DFT results

## SrMgAu2Si2 (strontium magnesium gold silicide) in P-3m1, in the unit cell of SrMgCu2Si2
HSEsol results
remark: without LO-TO splitting
highest-frequency Γ mode without LO–TO splitting: 357 cm-1

## Mg2CdZnS4 in R3m
DFT-PBEsol results
calculated lowest direct band-gap energy E_dir: 1.205 eV

## Tl2PbI3Cl in Cm
DFT-r2SCAN results
maximum phonon frequency at Γ (simulation cell): 147.3 cm-1

## GdMoN3 in Cmcm
DFT-PBEsol results
ρ_calc: 7.243 g/cc
average nearest-neighbor distance: 1.950 angstrom
cell length a: 3.445 angstrom
length of lattice vector b: 13.06 angstrom
c: 6.017 angstrom
⟨d⟩ from the Gd site to its 5 NNs: 2.402 angstrom

## Sr2OBrI in C2/m
DFT-r2SCAN results
min. optical phonon freq. at Γ (imag. as negative): 35.95 cm-1
relative permittivity εr (electronic contribution, averaged over directions): 3.077
zero-frequency electronic refractive index (directional average): 1.754

## Lu-Al-Sn compound LuAlSn in P-6m2
PET-OMat-S (machine-learned potential) results
remark: without LO-TO splitting
highest-frequency Γ mode without LO–TO splitting: 249 cm-1

## Sr-Ca-In-Sn compound SrCaIn2Sn8 in C2/m
optB88-vdW results
remark: doubtful: it includes the strain energy of another functional's geometry
mixing enthalpy with respect to Immm SrInSn4 and Immm CaInSn4: 2.790 meV/atom

## Be2PbSiP4 in I-4, in the unit cell of Be2GeSiP4
DFT-r2SCAN results
remark: doubtful: the gap is so narrow that the bands may be crossed or inverted
calculated E_gap: 0.0 eV

## Zr2AgAl2 in P4/mbm
DFT-r2SCAN results
intrinsic resistivity at 300 K: 48 μΩ cm

## Sr-Mg-Zn-Ga compound SrMgZnGa2 in I-4m2
MACE-MPA-0 (machine-learned potential) results
min. optical phonon freq. at Γ (imag. as negative): 79.21 cm-1

## MgS2O6 in R3
PBEsol+D3(BJ) results
remark: doubtful
hole eff. mass (directional harmonic avg.): 2.692 m_0

## SiZrCN in R3m
DFT-PBEsol results
formation energy per atom: -0.5 eV per atom